crystal  case  method  remark  log10 uptake-rate ratio, Cu(111) over SiO2, at 150 °C (lower bound)  log10 uptake-rate ratio, Cu(111) over SiO2, at 250 °C (lower bound)  log10 uptake-rate ratio, Cu(111) over SiO2, at 350 °C (lower bound)  upper limit of the common logarithm of the uptake rate on Cu(111) divided by that on SiO2, 150 °C  upper limit of the common logarithm of the uptake rate on Cu(111) divided by that on SiO2, 250 °C  upper limit of the common logarithm of the uptake rate on Cu(111) divided by that on SiO2, 350 °C
bare Cu(111) versus amorphous SiO2 with 4.1 OH per nm²  initial uptake of (cyclopentadienyl)tris(dimethylamido)hafnium after the inhibitor butylphosphonic acid (100 Pa; a full layer wherever it stays), precursor at 10 Pa  transition-state theory on rev-vdW-DF2//r2SCAN+rVV10 (no better than guessing on published processes)  this method missed its lab check on sticking probabilities; first steps on ideal surfaces, not a film's selectivity; one patch of a glass that a learned potential made; the limits are for a further step that takes 1 s or no time; the slab has a lower form; this approach missed its lab check on selectivity; uptake on Cu(111) is rough; uptake on SiO2 is rough  -36.4  -29.0  -23.9  0.7  1.0  1.3